Within HSE06 on r2SCAN geometries, an O atom (bonded to 1 In and 3 Zn at 1.88 to 2.12 Å) in reduced-density amorphous InGaZnO4 (ρ = 5.53 g cm⁻³) (undefected host, quenched structure no. 2) (remark: such values missed their lab check; a learned potential made the glass) is found to have a C_Q (e²qQ/h) of ¹⁷O of -1.58 MHz.